Q: What does r2SCAN+rVV10 give for a Se substitutional on Cl (SeCl) (site 2 of 2) in Na2CaPbCl6 in R3, no. 146 (1 out of 18)?
A: The substitution energy is 3.14 eV.

Task: estimate the DFT-HSE06 result for a Te substitutional on S (TeS) in chalcopyrite copper aluminum sulfide (1 out of 16) (remark: doubtful: it includes the strain energy of another functional's geometry).
Answer: substitution energy 1.41 eV

Q: What does DFT-PBEsol give for P substituting for O in Y3O in R-3c (1 in 8)?
A: The substitution energy is 3.49 eV.

Task: estimate the DFT-PBEsol result for an In substitutional on Zr (InZr) in orthorhombic perovskite strontium zirconium oxide in Pnma, no. 62 (1 out of 8).
Answer: substitution energy 7.75 eV

Task: estimate the DFT-HSE06 result for a Cd substitutional on Li (CdLi) in Li2CuAs in P-3m1, no. 164 (1 out of 36).
Answer: substitution energy 1.84 eV

Q: What does optB86b-vdW give for Pb substituting for Sb (site 4 of 6) in a sheet of Sb2SSeTe (1 in 18) (remark: doubtful: it includes the strain energy of another functional's geometry)?
A: The substitution energy is 0.30 eV.

Task: estimate the rVV10 result for Al substituting for Ta in L12 TaCo3 in Pm-3m (1 in 8).
Answer: substitution energy 0.48 eV

Task: estimate the OFR2 result for a Pt substitutional on Nb (PtNb) in CrB-type niobium monoboride (1 out of 14) (remark: doubtful: it includes the strain energy of another functional's geometry).
Answer: substitution energy 2.37 eV

Task: estimate the AM05 result for Bi substituting for Te (4-fold site) in InGaSTe in Pm (1 in 8) (remark: doubtful: it includes the strain energy of another functional's geometry).
Answer: substitution energy 1.22 eV

Task: estimate the SevenNet-l3i5 (machine-learned potential) result for a Sb substitutional on Sn (SbSn) in TaFe2Sn in Fm-3m, no. 225 (1 out of 8) (remark: not the ground state).
Answer: substitution energy 0.46 eV

Q: What does r2SCAN+D3(BJ) give for a Sc substitutional on Hf (ScHf) in hafnium trisulfide in P2_1/m, no. 11 (1 out of 8)?
A: The substitution energy is 0.89 eV.

Q: What does DFT-HSE06 give for B substituting for C in Hf2ZnC in P63/mmc (1 in 8) (remark: doubtful: it includes the strain energy of another functional's geometry)?
A: The substitution energy is 1.36 eV.

Q: What does r2SCAN+SOC give for a K substitutional on Sr (KSr) (next to 1 Au and 2 Pd) in Sr8Pd5Au in I-4, no. 82 (1 out of 16) (remark: doubtful: it includes the strain energy of another functional's geometry)?
A: The substitution energy is 1.03 eV.

Task: estimate the DFT-r2SCAN result for In substituting for Zn in Sr2ZnNSb in P21/m (1 in 8).
Answer: substitution energy 1.30 eV

Q: What does r2SCAN+D3(BJ) give for Se substituting for S in 1T-TiS2 in P-3m1 (1 in 18)?
A: The substitution energy is 0.44 eV.

Q: What does r2SCAN+rVV10 give for a Sb substitutional on Sn (SbSn) in SnPtSe4 in P-3m1, no. 164 (1 out of 4)?
A: The substitution energy is 0.85 eV.

Q: What does r2SCAN-L give for a P substitutional on Se (PSe) in Pb4SSe2Te in Cmmm, no. 65 (1 out of 8) (remark: doubtful: it includes the strain energy of another functional's geometry)?
A: The substitution energy is 2.03 eV.

Task: estimate the r2SCAN+SOC result for an Al substitutional on Hg (AlHg) (site 3 of 3) in BeHg3S4 in P1, no. 1 (1 out of 12) (remark: doubtful: it includes the strain energy of another functional's geometry).
Answer: substitution energy -1.94 eV

Task: estimate the DFT-HSE06 result for Ge substituting for Al in Ag2AlTeSe4 in P1 (1 in 4).
Answer: substitution energy 1.07 eV

Q: What does r2SCAN+rVV10 give for a Sb substitutional on W (SbW) (site 4 of 4) in W2SSe3 in P3m1, no. 156 (1 out of 12)?
A: The substitution energy is 4.82 eV.

Task: estimate the DFT-HSE06 result for a Th substitutional on Ce (ThCe) in CsCeCuS3 in Cmcm, no. 63 (1 out of 6) (remark: doubtful: it includes the strain energy of another functional's geometry).
Answer: substitution energy -0.35 eV

Q: What does DFT-HSE06 give for a Zr substitutional on Ti (Zr_Ti) (site 1 of 2) in HfTi2VN4 in P4mm, no. 99 (1 out of 8) (remark: doubtful: it includes the strain energy of another functional's geometry)?
A: The substitution energy is 0.29 eV.

Q: What does DFT-r2SCAN give for La substituting for Y (next to 3 P and 3 Te) in Y8P3Te4Se in R-3m (1 in 16)?
A: The substitution energy is -0.08 eV.

Q: What does SevenNet-0 (machine-learned potential) give for a Zn substitutional on In (ZnIn) in Mg2NbIn in P4/mmm, no. 123 (1 out of 8)?
A: The substitution energy is 0.19 eV.

Task: estimate the DFT-r2SCAN result for Te substituting for Se in Mg2CdHgSe4 in I-42m (1 in 16).
Answer: substitution energy 0.64 eV

Q: What does PET-MAD-S 1.6 (machine-learned potential) give for an Al substitutional on Sn (AlSn) (site 1 of 2) in La12InSn3 in P4/mmm, no. 123 (1 out of 6)?
A: The substitution energy is 1.18 eV.

Task: estimate the DFT-PBEsol result for an Ag substitutional on Ru (AgRu) in MgLaRu2Ge2 in P4mm, no. 99 (1 out of 8).
Answer: substitution energy 1.32 eV

Task: estimate the OFR2 result for a Zn substitutional on Sn (ZnSn) in ScPt2Sn in P6_3/mmc, no. 194 (1 out of 8) (remark: doubtful: it includes the strain energy of another functional's geometry).
Answer: substitution energy 0.31 eV

Task: estimate the DFT-PBEsol result for an Al substitutional on Ni (AlNi) in ZrNi3S3 in R-3, no. 148 (1 out of 12).
Answer: substitution energy 0.05 eV

Task: estimate the DFT-PBEsol result for Fe on a lattice site (FeNi) in hcp nickel (1 out of 36).
Answer: substitution energy -0.42 eV

Task: estimate the DFT-PBEsol result for a Cl substitutional on S (ClS) (next to 2 Cd and 2 Mg) in Mg3Cd3S2Te4 in P1, no. 1 (1 out of 6) (remark: doubtful).
Answer: substitution energy 0.59 eV

Task: estimate the DFT-r2SCAN result for Au substituting for Mg in Mg2Pt9Ag in P4/mmm (1 in 8).
Answer: substitution energy 2.75 eV